According to ωB97M-V//ωB97X-D3(BJ), gaseous Sc(iPr)Cl2 (name: dichloro(isopropyl)scandium) has a C 2p weight in the hole orbital created by vertical ionization of 62 %, a Sc 3d weight in the hole orbital created by vertical ionization of 14 %, a H 1s weight in the hole orbital created by vertical ionization of 12 %, a hole-orbital weight outside the occupied free-atom shells (vertical ionization) of 6 % and a r_rms (ionized orbital, vertical ionization) of 1.6 Å.